First-principles data

Crystal & Case & Method & Longest Si–X distance (X = first-shell neighbor) [Å] & Relative change in the (001) interplanar spacing [%] \\
\hline
MnP-type PdSi & -3% biaxial strain parallel to (001) & r2SCAN meta-GGA & 2.654 & 3.309 \\